Calculated properties

crystal	method	remark	result
amorphous Zr–Ta–Nb–Ti–O (17.2 at.% Zr, 9.7 at.% Ta, 2.2 at.% Nb, 2.2 at.% Ti and 68.7 at.% O)	r2SCAN+rVV10	a learned potential made the glass	ρ 6.166 g/cc; modulus of elasticity in tension 110.697 GPa; cation coordination number (mean) 6.238; average bond length 2.065 angstrom; formation energy -3.358 eV/atom
amorphous Si–Ti–Ba–Te–O (8.8 at.% Si, 4.1 at.% Ti, 2 at.% Ba, 19 at.% Te and 66 at.% O)	r2SCAN+rVV10	a learned potential made the glass	ρ 4.578 g/cc; modulus of elasticity in tension 50.206 GPa; cation coordination number (mean) 4.433; average bond length 1.972 angstrom; formation energy -1.941 eV/atom
amorphous SiTeSe (atomic ratio Si:Te:Se = 37:40:23)	r2SCAN+rVV10	a learned potential made the glass	ρ 3.96 g/cc
amorphous Zr66Al21Ta13 oxide	r2SCAN+rVV10	a learned potential made the glass	ρ 5.676 g/cc; modulus of elasticity in tension 147.725 GPa; cation coordination number (mean) 6.160; average bond length 2.070 angstrom; formation energy -3.492 eV/atom
amorphous CoB (atomic ratio Co:B = 72:28)	DFT-r2SCAN	a learned potential made the glass	ρ 8.157 g/cc; average coordination number Z 12.075; average bond length 2.365 angstrom; formation energy -0.003 eV/atom
amorphous GeSbSe (atomic ratio Ge:Sb:Se = 14:14:72)	r2SCAN+rVV10	a learned potential made the glass	ρ 4.568 g/cc; modulus of elasticity in tension 15.802 GPa; average coordination number Z 2.450; average bond length 2.467 angstrom; formation energy -0.130 eV/atom
amorphous As34Si9Se39.9Te17.1	a learned potential	-	ρ 4.244 g/cc; number density n 31.426 atoms/nm³; MCN 2.539
amorphous FeCoSiP (atomic ratio Fe:Co:Si:P = 48:22:5:25)	DFT-r2SCAN	a learned potential made the glass	ρ 7.09 g/cc
amorphous Hf–Zr–Al–O (14.3 at.% Hf, 11.2 at.% Zr, 9.4 at.% Al and 65.1 at.% O)	r2SCAN+rVV10	a learned potential made the glass	ρ 6.78 g/cc
amorphous In–Ge–Sn–O (23.5 at.% In, 10.4 at.% Ge, 3.4 at.% Sn and 62.8 at.% O)	r2SCAN+rVV10	a learned potential made the glass	ρ 6.306 g/cc; modulus of elasticity in tension 105.907 GPa; cation coordination number (mean) 5.461; average bond length 2.069 angstrom; formation energy -1.786 eV/atom
amorphous Fe7B3	DFT-r2SCAN	a learned potential made the glass	ρ 7.15 g/cc
amorphous CoFeB (atomic ratio Co:Fe:B = 69:21:10)	DFT-r2SCAN	a learned potential made the glass	ρ 8.354 g/cc; average coordination number Z 12.415; average bond length 2.475 angstrom; formation energy 0.055 eV/atom